- bare RuO₂(110) surface, reaction N2H4 → NHNH2* + H* (dissociative adsorption), 1.18 nm² surface cell: r2SCAN+rVV10 (remark: r2SCAN+rVV10's magnetism here may be an artefact) Bader atomic charge Q(Ru) of the reacting atom in the transition-state structure 1.79 e, Bader atomic charge Q(O) of the reacting atom in the transition-state structure -1.02 e, Bader atomic charge Q(N) of the reacting atom in the transition-state structure -0.76 e, Bader atomic charge Q(H) of the reacting atom in the transition-state structure 0.57 e